Calculated properties

- Pt deposition on the (111) face of Pt via thermal ALD half-cycles of Pt(acac)2 and O$_{3}$, doses: 10 Pa for 2 s then 100 Pa for 10 s, with 5 s purges, acac: acetylacetonate: a mean-field microkinetic model on optB88-vdW//rev-vdW-DF2 (worse than guessing on published processes) (remark: this model missed its lab check; the model has no sink for the precursor's carbon, so any that stays limits growth; saturation is unsure, as dense layers rebuild the surface; unlimited, CVD-like growth from an endless supply of gas, with solid C favoured) net number of Pt atoms deposited per unit area per cycle at 400 °C 3.7 atoms/nm²